* Sc at the Σ17 (410)[001] symmetric tilt grain boundary in fcc Cu, substituting for Cu, 1.26 solute atoms per nm²: PBEsol + Landauer transport (remark: the same calculation in r2SCAN missed its lab check on pure metals' clean boundaries; may not be converged) solute contribution to the specific grain boundary resistance 0.079 fΩ m², areal resistance 0.207 fΩ m², average probability of electron reflection 19.1 %, Landauer conductance per unit cross-sectional area 0.9210 ×10¹⁵ S/m²
* missing O atom near the interface of an Al$_{2}$O$_{3}$ film on Al$_{0.25}$Ga$_{0.75}$N(0001), 4.7 Å into the amorphous Al2O3 from interface 2, the N face, (000-1), of Al0.25Ga0.75N against Al2O3, total charge +1, reaction: H in the O vacancy → the vacancy + H on a nearby anion: r²SCAN + transition-state theory with a kT/h prefactor (remark: one path at one site in one model; not checked against measurements) base-10 logarithm of the zero-point-corrected forward rate in s⁻¹ at 125 °C -27.0, base-10 logarithm of the zero-point-corrected forward rate in s⁻¹ at 400 °C -10.5
* ordered Mg$_{0.25}$Zn$_{0.75}$Se [P$\bar{4}$3m], fluorine in an interstitial position (F$_{\mathrm{i}}$), ordered alloy, elemental reference states for all atomic chemical potentials: r²SCAN with HSE06 band edges (remark: a lower state may be missing; not checked against measurements) ΔH$_{f}$ (E$_{F}$ = E$_{VBM}$ + E$_{g}$/2) -2.56 eV, favoured charge state with the Fermi energy at the middle of the band gap -1 e
* ordered In$_{0.25}$Al$_{0.75}$As [P$\bar{4}$3m], gold substitutional on aluminum (Au$_{\mathrm{Al}}$), atomically ordered alloy: HSE06 ZPL position for hole capture by a center of charge -2 1.15 eV, relaxation energy E$_{rel}$ (hole capture, initial charge -2) 0.17 eV, mean phonon energy ħω for hole capture at q = -2 25 meV, lower bound on the Huang–Rhys factor S for hole capture in charge state -2 6.7, classical activation barrier to radiationless hole capture at a centre of charge -2 1.45 eV, E$_{em}$ (radiative h⁺ capture, initial charge -2) 0.98 eV
* O vacancy near the monoclinic-ZrO$_{2}$(001)/amorphous-SiO$_{2}$ interface, at a depth of 1.9 Å in amorphous SiO$_{2}$ from interface 2, 2-fold coordinated by Si: r2SCAN (remark: one site in one model; not converged with the cell's size; the same calculation in HSE06 missed its lab check) effective correlation energy U_eff at charge state +1 -2.91 eV
* an extra Mo atom in amorphous SiO2 of ordinary density, built by bond switching, Fermi level at mid-gap: HSE06 on r²SCAN geometries (remark: not checked against measurements; the glass is a bond-switching model) energetically favored charge state 1 e
* Nb in place of one W atom 4.6 Å below the W(100) surface: rev-vdW-DF2 (remark: this method missed its lab check on pure metals) substitution energy of Nb for W relative to bulk Nb and bulk W -0.17 eV
* BP [F-43m], in tension along [110], other stresses relaxed: r2SCAN (remark: this method missed its lab check; in r2SCAN an instability sets in before the peak) ideal tensile strength σ$_{ideal}$ at the first Cauchy stress maximum 44.1 GPa, σ$_{ideal}$/E 0.110
* trimolybdenum silicide (Mo$_{3}$Si) [Pm$\bar{3}$n], osmium diffusion by exchange with a vacancy, substitutional on the Mo site, paired with V_Mo: PBEsol on r²SCAN geometries (remark: not checked against measurements; an upper bound; activation energies built on it missed their lab check) E$_{m}$ (3D) 3.02 eV, highest saddle-point energy for solute jumps, relative to the most stable solute–vacancy pair 2.60 eV
* Si$_{0.5}$Ge$_{0.5}$ biaxially strained to match the underlying Si(001) substrate, Ge atom (bonded to 1 Si at 2.41 Å and 2 Ge at 2.46 to 2.53 Å; 2.0 Å from the defect's centre; 4.8 Å into the Si0.5Ge0.5 from the interface) at a Ge vacancy (charge -1; spin moment 1 μB; 3.5 Å into the Si0.5Ge0.5 from the interface) in a stack: HSE06 ΔSCF (remark: atoms' shifts narrowly missed their lab check; one small model of the interface; the mean of any spin-split line) shift in the germanium 2p core-electron binding energy from its mean inside the pristine Si$_{0.5}$Ge$_{0.5}$ -0.75 eV
* CH$_{2}$CNH(ads) → CH$_{2}$CN(ads) + H(ads) on RuAl(110) with mixed Al/Ru termination: r²SCAN+rVV10//rev-vdW-DF2 (remark: not checked against measurements; the slab's lower magnetic state isn't used) ΔE of reaction with adsorbates at infinite separation -0.20 eV
* MoO$_{2}$Br$_{2}$* → MoOBr$_{2}$* + O* on the Si-terminated tetragonal MoSi$_{2}$(112) surface with 6.5 CH$_{3}$/nm² preadsorbed, supercell area of 1.24 nm²: harmonic transition-state theory on optB88-vdW//rev-vdW-DF2 (remark: the same calculation in rev-vdW-DF2 missed its lab check on clean surfaces' barriers; the surface itself rearranges; the layer rearranges into a higher form than its reference, and a lower one may exist; it may split as it lands; the layer has a lower arrangement that the search missed; the saddle has no imaginary mode on a rigid slab; may include a further rebuilding of the surface; may be too fast, as any rise to the separated fragments isn't counted) log10 k$_{fwd}$ (s⁻¹) at 200 °C 8.6, log10 k$_{fwd}$ (s⁻¹) at 300 °C 9.3, log10 k$_{fwd}$ (s⁻¹) at 400 °C 9.8